{"compound": "dimerized Si(100) (2×1) fully covered by OH/H pairs, one per dimer, with the OH groups in line along one side of the row", "system": "surface Si atom (bonded to 3 Si, and to C of the adsorbate; 1.5 Å below the adsorbate-free surface's top heavy atom) beside reacted AlMe3 (split into C2H7AlO (with OH from the slab, on O) and CH3 (on Si)), adsorption density 0.85 nm⁻²", "method": "HSE06 ΔSCF on r2SCAN+rVV10 geometries", "remark": "its lab check passed, but had no case like this; other products may be lower", "Si 2p3/2 XPS binding energy referred to the vacuum level of the surface before adsorption and calibrated to a single measured peak [eV]": 103.97, "binding energy offset of the silicon 2p3/2 photoemission peak from the substrate's own peak [eV]": 0.29}
{"compound": "CH3-functionalized α-cristobalite SiO2(101) with 4.9 Si–CH3 sites/nm²", "system": "surface Si atom (bonded to 3 O, and to C of the adsorbate; 2.2 Å below the adsorbate-free surface's top heavy atom) beside reacted hexafluorobutadiene (turned into C5H3F6 (with CH3 from the slab, on Si)), adsorption density 0.61 nm⁻²", "method": "PBEsol ΔSCF on r2SCAN+rVV10 geometries", "remark": "its lab check passed, but had no case like this; other products may be lower", "Si 2p3/2 XPS binding energy referred to the vacuum level of the surface before adsorption and calibrated to a single measured peak [eV]": 107.19, "binding energy offset of the silicon 2p3/2 photoemission peak from the substrate's own peak [eV]": -0.03}
{"compound": "clean Si-Co-Si trilayer-terminated CoSi2(111)", "system": "surface Si atom (bonded to 3 Co and 3 Si, and to Br of the adsorbate; 0.1 Å below the adsorbate-free surface's top heavy atom) beside adsorbed atomic Br, adsorption density 0.91 nm⁻²", "method": "RPBE ΔSCF on r2SCAN+rVV10 geometries", "remark": "its lab check passed, but had no case like this", "Si 2p3/2 binding energy (referenced to the Fermi level, calibrated to one measured line) [eV]": 99.47, "binding energy offset of the silicon 2p3/2 photoemission peak from the substrate's own peak [eV]": -0.03}
{"compound": "bare, unpassivated NiSi(010) (space group No. 62, Pnma setting, b shortest)", "system": "surface Si atom (bonded to H, 4 Ni and Si; 0.1 Å above the adsorbate-free surface's top heavy atom) beside reacted B2H6 (split into B2H5 (on Ni and Si) and H (on Si)), adsorption density 0.89 nm⁻²", "method": "RPBE ΔSCF on r2SCAN+rVV10 geometries", "remark": "its lab check passed, but had no case like this; the thin slab distorts; the surface is metastable, as it has a lower form; other products may be lower", "Si 2p3/2 binding energy (referenced to the Fermi level, calibrated to one measured line) [eV]": 99.26, "binding energy offset of the silicon 2p3/2 photoemission peak from the substrate's own peak [eV]": -0.41}